DFT results

| crystal | symmetry | functional | calculated density [g cm⁻³] | energy above the convex hull of competing phases [meV/atom] | E_coh [eV per atom] | total DOS at the Fermi energy [per eV per atom] |
|---|---|---|---|---|---|---|
| HfTa₂Te₆ | #12 | r2SCAN+rVV10 | 8.61 | 29 | 4.85 | 0.40 |